First-principles data

formula & symmetry & system & theory & work function [eV] \\
\hline
Ag$_{2}$PdSn & P$\bar{6}$m2 & (11$\bar{2}$0) slab, 7.5-Å-thick slab & HSE & 4.41 \\